{"formula": "a-InGaZnO4:O_i", "case": "peroxide when q = 0, with d(O–Ga) = 1.95, 2.16 Å for one O, d(O–Zn) = 1.99 Å and d(O–Ga) = 2.03 Å for the other", "xc": "HISS", "remark": "a learned potential made the glass; not checked against measurements, and a related check on crystals missed; a single hole may be bound too weakly; one site in one model; includes a lasting rearrangement of the glass", "(0/-1) defect level below the bottom of the conduction band [eV]": 0.10, "(-1/-2) defect level below the bottom of the conduction band [eV]": 1.56, "(0/-1) defect level above the top of the valence band [eV]": 3.46, "(-1/-2) defect level above the top of the valence band [eV]": 1.99}